Simulation summary

formula; space group; system; theory; remark; result
the reaction Hf(MeCp)2(NH)* → Hf(MeCp)2N* + H* on Hf/N-terminated HfN(100); -; -; harmonic transition-state theory on rev-vdW-DF2; "this method missed its lab check on barriers; an adsorbate's ring lies on the surface, and has nearly left its metal"; "log10 of the forward rate constant in s⁻¹ at 200 °C -4.3; log10 of the forward rate constant in s⁻¹ at 300 °C -1.3; log10 of the forward rate constant in s⁻¹ at 400 °C 0.9; log10 of the site-normalized backward rate constant in s⁻¹ at unit coverages, 300 °C -0.1"
silicon (100)-(2×1) surface with one NH2 group and one hydrogen atom per dimer and the groups lined up on one side of the row; -; "band of the wag of NH2 bonded to Si (the higher in wavenumber of 2 such; one mode per cell) at the reacting site after the step N-H* + MoO2Cl2 → N-MoO2Cl* + HCl, slab model with a cell area of 1.2 nm²"; r2SCAN+rVV10; the product may have lower forms; portion of the band attributable to the stated motion 74 %
Ag-decorated (11-21)[1-100] symmetric tilt grain boundary in hcp Ru; -; Ru-site substitution, solute areal density 4.77 nm⁻²; PBEsol + Landauer transport; "the same calculation in r2SCAN missed its lab check on pure metals' clean boundaries; may not be converged"; "additional specific resistance due to the solute 0.305 fΩ m²; RA 0.702 fΩ m²; mean electron reflection probability 52.4 %; specific Landauer conductance (per unit area) 0.7453 ×10¹⁵ S/m²"
COOH on the (111) face of iridium precovered by N,N′-dimethylacetamidinate at 2.5 per nm²; -; 1.61 nm² cell, Me-amd: N,N'-dimethylacetamidinate; rev-vdW-DF2; "this method missed its lab check on clean surfaces; the clean surface's cell may differ in width"; change in adsorption energy relative to the clean surface (positive = weaker binding) 0.06 eV
adsorbed Mo(CH2CHCH2)4 on Mo(110) with preadsorbed CH2CHCH2 at 2.9 per nm²; -; periodic surface cell of 1.75 square nanometres; rev-vdW-DF2; "the layer rearranges into a higher form than its reference, and a lower one may exist; the search may have missed a lower arrangement of the layer"; "shortest C–Mo bond length between adsorbate and surface 2.26 Å; shortest H–Mo bond length between adsorbate and surface 2.14 Å; longest intra-adsorbate Mo-C bond length 2.53 Å; max. C-C bond length (adsorbate) 1.52 Å"
hydroxylated α-cristobalite SiO2(101) (single silanols, 4.9 OH/nm²); -; gain peak (mostly the symmetric C-H stretch of CH2 bonded to C and Zn) in the infrared difference spectrum (after less before, reacting groups only, field normal to the surface, 20 cm-1 line width) of the step Hf-O-H* + ZnEt2 → Hf-O-ZnEt* + C2H6 (earlier: HfCl4 binds at O-H and loses Cl as HCl, then H2O replaces the grafted group's Cl with OH, releasing HCl (three times)), slab model with a cell area of 1.6 nm²; r2SCAN+rVV10; "such values missed their lab check in r2SCAN+rVV10; the product may have lower forms"; harmonic frequency 3013 cm-1
amorphous ternary oxide containing gallium and zinc in a mole ratio of 1 to 5; -; Zn atom (bonded to 4 O at 1.90 to 2.07 Å) (the lower in coupling of 2 such), pristine, quenched model 3; r2SCAN; "such values missed their lab check; a learned potential made the glass"; "C_Q (e²qQ/h) of ⁶⁷Zn 21.9 MHz; EFG asymmetry parameter η 0.47"
amorphous ternary oxide containing indium and zinc in a mole ratio of 1 to 5; -; "O atom (neighbours Zn at 1.97 Å (which has 4 O), Zn at 2.03 Å (5 O), In at 2.21 Å (6 O), In at 2.22 Å (6 O); 3.74 Å from the defect) at an O vacancy (charge +2; the missing O was bonded to 3 In; nearest metals In at 2.1 Å, In at 2.3 Å, In at 2.9 Å, Zn at 2.9 Å and Zn at 3.1 Å), broadening width 1 eV, energies corrected to reproduce the experimental peak in ZnO"; r2SCAN with half a core hole; "not checked against measurements; a learned potential made the glass; includes a lasting rearrangement of the glass"; "oxygen K-edge photoabsorption cross section at peak 1 of 4 0.99 Mb; O K-edge absorption cross section at the 2nd of 4 peaks 1.07 Mb; maximum cross-section of the 3rd of 4 peaks in the O K-edge absorption spectrum 1.15 Mb; O K-edge XAS peak cross-section (peak 4 of 4) 0.40 Mb"
hydroxylated wurtzite ZnO(0001) surface with 5.6 OH per nm² in bridge sites; -; "Zr atom (in C9H17N2Zr; bonded to 2 N and 5 C, and to 2 O of the surface) of the adsorbed product of the step O-H* + ZrCp(NMe2)3 → O-Zr(C5H5)(NMe2)2* + HNMe2, adsorbed at a surface density of 0.92 × 10¹⁴ per cm²"; r2SCAN on r2SCAN+rVV10 geometries; "the slab has an unscreened polarization field; the product may have lower forms"; "Bader effective charge of zirconium in the ground state 2.40 e; net Bader charge of the core-ionized zirconium atom, core-hole charge included 2.33 e; screening electrons gained by the adsorbate with the core hole (Bader count, which overstates charge transfer) 0.49"
clean Cu(100); -; ordered monolayer of the phosphonic acid C11H26NO3P (R-PO(OH)2 → RPO3H* + ½ H2, R = 11-aminoundecyl), Γ = 3.94 molecules nm⁻², 1/cell; rev-vdW-DF2; "this kind of calculation missed its lab check; such changes were mostly too negative"; work function change upon coating -2.37 eV
amorphous ternary oxide containing indium and gallium in a mole ratio of 1 to 2; -; O atom (bonded to 2 In and 1 Ga at 1.89 to 2.15 Å), pristine, quenched model 8; r2SCAN; "such values missed their lab check; a learned potential made the glass"; "nuclear quadrupole coupling constant C_Q of ¹⁷O 4.90 MHz; EFG asymmetry parameter η 0.06"
fourth intermediate in the aqueous cleavage of the Si-O bond of Si(NH2)2(OH)-OSiH3 (a cluster model of silicon oxynitride) by H3PO4 with H3O⁺; -; "3 further explicit waters, etchant at 1 mol/L, its parts already together, associative path; at this point: adduct"; ωB97M-V/SMD//B3LYP-D4; -; "Wiberg bond index of the Si–O bond to the leaving group 0.71; IAO net charge q(Si) of the central atom 1.87 e; IAO-derived partial atomic charge on the O being displaced -1.02 e"
bixbyite In2O3; Ia-3; Mg on In's site, on the In site with 6 O neighbours at a mean 2.19 Å, net spin 1 μB at charge 0 and 0 μB at charge -1, in a metastable form at charge -1; HSE06; "the same atoms are lower as another defect; the host also self-traps holes; such energies were too low in their lab check"; vertical optical ionization energy, hole to the valence band, initial charge state 0 2.23 eV
vacuum-separated Hf0.5Zr0.5O2 (010) slab containing 5 cation planes and constructed from the antipolar orthorhombic structure (space group Pbca); -; pristine surface, alternating planes of hafnium and zirconium, indexed using lattice parameters 10.0, 5.2 and 5.1 Å; one-shot HSE06 on r2SCAN+rVV10 orbitals and geometries; "not checked against measurements; it may have no barrier to the lower form; only metastable"; "surface energy γ (mean of both faces) 1.66 J m-2; energy with respect to the bulk monoclinic (P21/c) phase 579.0 meV per cation"
aqueous [Pb(CH2N5)2(H2O)3]; -; "roughly square pyramidal, singlet, ligand bound by 2 ring N; ligand, in any protonation state: 5-aminotetrazolate"; B3LYP-D4/C-PCM with no outer waters; -; max. harmonic vib. freq. 3814 cm-1
amorphous 5:1:6 indium-gallium-zinc oxide; -; "O atom (bonded to 2 In and 2 Zn; 3.67 Å from the defect) at interstitial H (charge -1; as H on metal; nearest metals Zn at 1.7 Å, Zn at 1.9 Å, In at 2.3 Å, Zn at 2.5 Å and Zn at 3.1 Å)"; r2SCAN; "such values missed their lab check; a learned potential made the glass; usually not the lowest form at this charge; includes a lasting rearrangement of the glass"; "nuclear quadrupole coupling constant C_Q of ¹⁷O 3.33 MHz; EFG asymmetry parameter η 0.68"
amorphous ternary oxide containing indium and gallium in a mole ratio of 2 to 1; -; O atom (bonded to 1 In and 2 Ga at 1.83 to 2.15 Å) (the higher in coupling of 2 such), pristine, quenched model 7; HSE06 on r2SCAN geometries; "such values missed their lab check; a learned potential made the glass"; nuclear quadrupole coupling constant C_Q of ¹⁷O 5.23 MHz
Sn substituting for Cu at the coincidence interface of Al-terminated θ-CuAl2(001) with TiN(001); -; one solute atom per 0.72 nm², matched at 1:4 surface cells, rotated by 0°, TiN strained by 0.3% and 0.3%; r2SCAN; "this method missed its lab check; an idealized interface, with no sites tried inside the TiN"; "Rice-Wang change in work of separation per solute atom, solute on the CuAl2 fracture surface (negative if embrittling) -1.56 eV; change in ideal work of separation per unit area on solute segregation, solute remaining on the CuAl2 surface -0.35 J m-2"
Co occupying Ru sites at the coincidence-lattice interface of RuAl(110) against Si-terminated SiC(111) of the 3C polytype; -; solute in place of Ru, 3.4 Å away from the interface plane, areal density one solute per 1.64 nm², 13:20 cell matching, rotation angle 16.1°, SiC in-plane strains of 0.8% and -1.3%; r2SCAN; "not checked against measurements; an idealized interface, with no sites tried inside the SiC"; E_seg vs. substitutional solute in bulk RuAl (E_seg < 0: segregation favored) -0.15 eV
reaction SiH3CH3* → CH3* + SiH3* on Co/Si-terminated CoSi(100) precovered with 2.6 acac per nm²; -; 1.56 nm² cell, acac: acetylacetonate; harmonic transition-state theory on RPBE//rev-vdW-DF2; "no saddle, and the path may rise further; the reactant is unbound in this method, so this means little"; "log10 of the forward rate constant in s⁻¹ at 200 °C -5.1; log10 of the forward rate constant in s⁻¹ at 300 °C -2.5; log10 of the forward rate constant in s⁻¹ at 400 °C -0.6"
hexagonal GaN; P63mc; nitrogen recoil atom, WZ, PKA coordinated by 4 Ga, 192 atoms, 0 K, recoil ≈3° off a bond axis and toward that neighbor, 3° to a PKA→bonded neighbor vector, 71° to c, impact parameter b = 0.1 Å for Ga 1.9 Å downrange; r2SCAN molecular dynamics; "not checked against measurements; from the kinematics of one head-on collision with a free atom"; "minimum hydrogen ion kinetic energy to reach the recoil threshold for any stable defect 113 eV; minimum helium ion kinetic energy to reach the recoil threshold for any stable defect 41.1 eV; minimum boron ion kinetic energy to reach the recoil threshold for any stable defect 28.9 eV; minimum fluorine ion kinetic energy to reach the recoil threshold for any stable defect 29.1 eV; minimum argon ion kinetic energy to reach the recoil threshold for any stable defect 36.9 eV; minimum arsenic ion kinetic energy to reach the recoil threshold for any stable defect 53.5 eV"
fluorine-passivated α-Al2O3(0001) with 15.3 fluorine atoms per nm²; -; "ligand transfer F* + Al(CH3)3 → CH3* + AlF(CH3)2, which hands CH3 to a top Al atom (originally bonded to 3 O and 3 F; already with 2 CH3 in place of as many F), in-plane supercell area: 1.37 nm2"; HSE06-D3(BJ)//r2SCAN+rVV10; not checked against measurements; E_ads before reaction (negative = bound) -0.57 eV
one Br atom on a suspended h-BN monolayer with a B-centred tetravacancy (the B and its three nearest neighbours removed); -; atom at the site where it lands; HSE06-D3(BJ) on r2SCAN+rVV10 geometries; -; "total spin moment Ms 1 Bohr magnetons; computed occupied–unoccupied gap at the Brillouin-zone centre (68-atom periodic sheet) 2.53 eV"
monoclinic HfO2; P21/c; Li–Ti defect pair (Li_i–Ti_Hf), spin-polarized, total moment 1 μB at charge state +2 and 0 μB at charge state +1; HSE06; "the same atoms are lower as another defect; the host also self-traps holes; from an extrapolated curve; such barriers missed their lab check, and real ones can be far lower"; Marcus-theory energy barrier to hole capture, initial charge +1 0.17 eV
surface reaction CC(O)CC(CF3)O* → CCCC(CF3)O* + O* over θ-CuAl2(101) (Al/Cu termination); -; -; harmonic transition-state theory on optB88-vdW//rev-vdW-DF2; "the same calculation in rev-vdW-DF2 missed its lab check on barriers; the surface itself rearranges"; "log10 of the forward rate constant in s⁻¹ at 200 °C 3.6; log10 of the forward rate constant in s⁻¹ at 300 °C 5.3; log10 of the forward rate constant in s⁻¹ at 400 °C 6.6; log10 of the site-normalized backward rate constant in s⁻¹ at unit coverages, 300 °C -3.4"
shorted metal-insulator-metal capacitor with WSi2(110) electrodes and a wurtzite Al0.86B0.14N(0001) dielectric; -; 8 cation planes thick, ordered alloy with zigzag chains of the rarer cation, tetragonal WSi2 strained to fit the film, single domain; r2SCAN+rVV10; "not checked against measurements; an interface reacted"; electric field across the film thickness (negative when opposing the polarisation) -3.0 MV/cm
encounter complex in the gas-phase protolytic reaction of Sn(NH2)2Cl2 with NH3 yielding Sn(NH2)3Cl and HCl; -; multiplicity = 1; PBE0-D3(BJ)//ωB97X-D3(BJ); not checked against measurements; enthalpy minus the summed enthalpies of the isolated reactants, all at 298 K -48.2 kJ/mol
substitutional Zr at a lattice site 2.2 Å below the stepped Rh(211) surface; -; -; rev-vdW-DF2; -; "h_Zr above the clean-surface top atomic plane -2.13 Å; shift of Zr from its lattice site 0.11 Å; nearest-neighbor Zr–Rh distance 2.62 Å; atoms-in-molecules (AIM) charge of zirconium 1.59 e; maximum host-atom displacement 0.11 Å"
MgO(100), clean surface; -; "band of the rock of CH3 bonded to N (the 2nd highest in wavenumber of 3 such; one mode per cell) at the reacting site after the step SiMe3(NMe2) → SiMe3* + NMe2*, slab model with a cell area of 1.4 nm²"; r2SCAN+rVV10; "such values missed their lab check in r2SCAN+rVV10; the product may have lower forms"; "harmonic frequency 1134 cm-1; harmonic wavenumber with deuterium substituted for hydrogen 919 cm-1"
WCl5 on Si-terminated tetragonal WSi2(112) with 4.8 CH3 nm⁻² preadsorbed; -; periodic surface cell of 1.24 square nanometres; RPBE//rev-vdW-DF2; "the same calculation in rev-vdW-DF2 missed its lab check on clean surfaces; an adsorbed state may be short-lived"; energy of adsorption (negative = exothermic) 0.17 eV
clean Al(111); -; Ru atom (bonded to 4 O) of intact adsorbed RuO4, adsorbed at a surface density of 0.91 × 10¹⁴ per cm²; r2SCAN on r2SCAN+rVV10 geometries; at best metastable, as a reacted form is lower; "Bader effective charge of ruthenium in the ground state 1.80 e; net Bader charge of the core-ionized ruthenium atom, core-hole charge included 1.37 e; screening electrons gained by the adsorbate with the core hole (Bader count, which overstates charge transfer) 1.08"
PtAl2 with an amorphous structure; -; simulated melt quench, clamped nuclei; PBEsol + Kubo-Greenwood; "the same calculation in r2SCAN missed its lab check on glasses; a learned potential made the glass"; residual dc resistivity 152 μΩ·cm